Simulation summary

DFT (r2SCAN) gives 99Ru Mössbauer spectroscopy of GeMg2Ru5Si2 in P4/mbm an average Mössbauer isomer shift (IS) referenced to ruthenium metal of -0.48 mm/s.
DFT (r2SCAN) predicts that CoSbTe in Pmn21 has a number of electrons in occupied 3d states per Co atom of 8.0, an occupied Co 3d band center relative to the Fermi level of -2.07 eV, a number of electrons in occupied 5s states per Sb atom of 1.7, an occupied Sb 5s band center relative to the Fermi level of -9.64 eV, a number of electrons in occupied 5p states per Sb atom of 3.3 and an occupied Sb 5p band center relative to the Fermi level of -3.59 eV.